Calculated properties

Q: What does GW (G0W0@PBE) give for CdIn4P4S in No. 160?
A: The calculated widest gap near the Fermi level is 1.038 eV and the calculated gap between filled and empty levels is 1.038 eV.